Simulation summary

MoAu$_{3}$P$_{2}$ [Cm] was studied in r²SCAN+rVV10, where its volume equals 16.1 A^3/atom.
Within r²SCAN+rVV10, Y$_{3}$S$_{5}$ [P2$_{1}$/c] is found to have a volume of 21.4 A^3/atom.
Within PBEsol, FeNi$_{2}$Ge$_{2}$As [Pnma] is found to have a volume of 13.1 A^3/atom.
Within r2SCAN, NbOF [P-1] is found to have a volume of 13.8 A^3/atom.